[HSE06 on r2SCAN+rVV10 geometries] perovskite CaTiO3 with 5 Zr for Ti in 8 formula units, one quasi-random cell, stress-free (remark: not checked against measurements): energy relative to 0.375 perovskite CaTiO3 + 0.625 perovskite CaZrO3 = 68.2 meV per formula unit